| Crystal | System | Method | Calculated pre-reaction bandgap of the thin slab with surface states included [eV] | top of the slab's occupied states referenced to vacuum before the step [eV] | Lowest unoccupied energy level of the starting slab with respect to vacuum [eV] | Calculated final-state band gap E_g of the thin slab (with surface states, without any gas-phase product) [eV] | top of the slab's occupied states referenced to vacuum after the step once any gaseous product has left [eV] | Energy of the slab's lowest unoccupied state relative to the vacuum level after reaction and removal of any gas-phase product [eV] |
|---|---|---|---|---|---|---|---|---|
| β-Si3N4(0001) with 6.0 NH2 and 6.0 NH per nm² | reaction N-Ta(NMe2)4* + NH3 + NH3 → N-Ta(NH2)(NMe2)3* + HNMe2 + NH3 (co-reactant's ligand exchange; following N-H* + Ta(NMe2)5 → N-Ta(NMe2)4* + HNMe2; the grafted Ta is bonded to one NH of the surface), 1.50 nm² cell | HSE06-D3(BJ)//r²SCAN+rVV10 | 4.13 | -4.94 | -0.81 | 4.17 | -5.05 | -0.88 |